Calculated properties

| Crystal | Symmetry | Theory | Result |
|---|---|---|---|
| LiSr3TaO6 | R-3c | DFT-r2SCAN | tantalum 5d occupation number per atom 2.4; occupied Ta 5d band center relative to the valence band maximum -3.11 eV; oxygen 2p occupation number per atom 5.2; occupied O 2p band center relative to the valence band maximum -1.54 eV |
| Nb4VMn5 | P4/mmm | DFT-r2SCAN | niobium 4d occupation number per atom 4.3; barycentre of the filled part of the Nb 4d band referenced to the Fermi energy -2.72 eV; vanadium 3d occupation number per atom 3.9; barycentre of the filled part of the V 3d band referenced to the Fermi energy -1.90 eV; manganese 3d occupation number per atom 5.9; barycentre of the filled part of the Mn 3d band referenced to the Fermi energy -2.16 eV |